First-principles data

r²SCAN+SOC run on W2MoGe2Si4 (Cm), neutral Si-on-W antisite (next to 10 Si), 27-atom cell finished: N(E) within ~0.4 eV of E_F = 0.290 states/eV per atom
PBE run on HfTiN (Pmn21) finished: ΔH_f = -1.3 eV per atom